Compound & Case & Functional & Remark & Result \\
\hline
AlN(10-10), with one F on each top Al and one H on each top N & recoil ejection of H from the surface, kick along the outward normal to the H atom, which has 1 H-N bond to the surface and lies 0.64 Å below the highest atom, 0.93 nm² cell at 0 K & r²SCAN molecular dynamics & not checked against measurements & estimated final outward KE of ejected H following a recoil of 5.507 eV 0.14 eV; estimated final outward KE of ejected H following a recoil of 7.553 eV 2.27 eV \\
hydrogen-terminated silicon (110) surface (one H per topmost atom) after uptake of 0.8 HCl per square nanometer & recoil ejection of H from the surface, kick along the outward normal to the H atom, which has 1 H-Si bond to the surface and is outermost, 1.25 nm² cell at 0 K & r²SCAN molecular dynamics & not checked against measurements & estimated final outward KE of ejected H following a recoil of 3.875 eV 0.11 eV; estimated final outward KE of ejected H following a recoil of 5.4 eV 1.68 eV \\
amorphous InGaZnO4 bearing OH, in a rearranged configuration & recoil ejection of H from the surface, kick along the outward normal to the H atom, which has 1 H-O bond to the surface and is outermost, 1.16 nm² cell at 0 K & r²SCAN molecular dynamics & not checked against measurements; a learned potential made the glass & estimated final outward KE of ejected H following a recoil of 6.049 eV 0.10 eV; estimated final outward KE of ejected H following a recoil of 7.474 eV 1.84 eV \\